Computed values

Calculations on HfCl4 adsorbed on amorphous SiO2 with 4.1 Si-CH3 per nm² (1.45 nm² cell, gas at 10 Pa) with transition-state theory on ωB97M-V//r²SCAN+rVV10 (remark: not checked against measurements; one patch of a glass that a learned potential made; the slab may have a lower form) yield a log10 of the equilibrium fractional coverage by the intact molecule, ignoring reactions (250 °C) of -3.3.